Computed values

Task: estimate the r2SCAN result for a (11-20) slab of rhombohedral Ag4ScSn3Te8 (R-3m).
Answer: surface energy 0.32 J m-2

Task: estimate the r2SCAN result for a (0001) slab of rhombohedral Ni3Ga2Te2 (R-3m) (no spin).
Answer: surface energy 0.10 J m-2

Q: What does r2SCAN give for a (310) slab of cubic Na3BaMo4O12 (Im-3)?
A: The surface energy is 1.20 J m-2.

Task: estimate the r2SCAN result for the (103) surface of Nb2PtTe4 (C2/m).
Answer: surface energy 0.21 J m-2

Q: What does r2SCAN give for a (20-1) slab of monoclinic MnAg3In2 (Pm)?
A: The surface energy is 0.71 J m-2.

Task: estimate the r²SCAN+rVV10 result for a (131) slab of orthorhombic KY2CuSe4 (Cmcm).
Answer: surface energy 0.67 J m-2

Task: estimate the r2SCAN result for the (102) surface of CaGeN2 (I-42d).
Answer: surface energy 1.61 J m-2

Task: estimate the r2SCAN result for a (111) slab of monoclinic aluminum telluride (Al2Te3) (Cc) (remark: may be polar).
Answer: surface energy 0.40 J m-2

Task: estimate the r2SCAN result for a (110) slab of orthorhombic Ru2PtGa3 (Cmmm).
Answer: surface energy 1.94 J m-2

Q: What does r2SCAN give for a (010) slab of monoclinic Ca2Ag3SbO6 (C2/m)?
A: The surface energy is 0.75 J m-2.

Q: What does r2SCAN give for a (11-1) slab of monoclinic La5NSe4 (C2/m)?
A: The surface energy is 0.63 J m-2.

Q: What does r2SCAN give for a (001) slab of orthorhombic Li2Nb3Ga7O2 (Pmma)?
A: The surface energy is 0.55 J m-2.

Q: What does r2SCAN give for a (112) slab of tetragonal MgAu2 (I4/mmm)?
A: The surface energy is 0.95 J m-2.

Task: estimate the r²SCAN+rVV10 result for a (102) slab of monoclinic In7GaS8 (Pm).
Answer: surface energy 0.72 J m-2

Task: estimate the r²SCAN+rVV10 result for a (011) slab of orthorhombic NaTaN2 (Pna21) (remark: may be polar).
Answer: surface energy 1.96 J m-2

Q: What does r²SCAN+rVV10 give for a (001) slab of monoclinic LiBi4S7 (Cm)?
A: The surface energy is 0.34 J m-2.

Q: What does r2SCAN give for a (011) slab of β-NbPd3?
A: The surface energy is 1.95 J m-2.

Q: What does r2SCAN give for a (011) slab of orthorhombic Os4GeSi5 (P21212) (remark: may be polar)?
A: The surface energy is 2.08 J m-2.

Task: estimate the r²SCAN+rVV10 result for a (230) slab of orthorhombic Mg2ZnWN4 (Pmn21).
Answer: surface energy 1.44 J m-2

Task: estimate the r2SCAN result for a (100) slab of orthorhombic ScHfSi2 (Amm2).
Answer: surface energy 1.66 J m-2

Task: estimate the r2SCAN result for a (11-20) slab of rhombohedral B8O (R3m).
Answer: surface energy 2.73 J m-2

Task: estimate the r2SCAN result for a (103) slab of tetragonal SrRuGe3 (I4mm).
Answer: surface energy 0.98 J m-2

Q: What does r2SCAN give for a (21-31) slab of rhombohedral ZnBeSiO4 (R3)?
A: The surface energy is 1.28 J m-2.

Task: estimate the r2SCAN result for the (102) surface of Ba2Pd3PtTl2In2 (Pm).
Answer: surface energy 0.73 J m-2

Q: What does r²SCAN+rVV10 give for the (110) surface of AgInS2 (Pna21)?
A: The surface energy is 0.56 J m-2.

Task: estimate the r2SCAN result for the (100) surface of ZnSiAs2 (P-42c).
Answer: surface energy 0.91 J m-2

Q: What does r²SCAN+rVV10 give for a (11-23) slab of hexagonal K2Au (P63/mmc)?
A: The surface energy is 0.10 J m-2.

Q: What does r2SCAN give for a (103) slab of tetragonal MgIr2Al (P4/mmm)?
A: The surface energy is 2.40 J m-2.

Q: What does r²SCAN+U+rVV10 give for a (130) slab of orthorhombic CuTcO4 (Pbcn)?
A: The surface energy is 0.40 J m-2.

Q: What does r2SCAN give for a (0001) slab of trigonal Al38VN39 (P31m)?
A: The surface energy is 2.18 J m-2.

Q: What does r2SCAN give for a (001) slab of tetragonal TlAgMgHgS4 (I-4)?
A: The surface energy is 0.40 J m-2.

Q: What does r2SCAN give for a (111) slab of monoclinic ThZrO4 (P21)?
A: The surface energy is 1.12 J m-2.